Simulation summary

Mg2STe (110) surface (I-42d), 10.7 Å thick layer by HSE06 → ionization energy 6.34 eV
Sc2Te3 (010) surface (P21/m), 6.1 Å thick layer by LDA → ionization energy 5.41 eV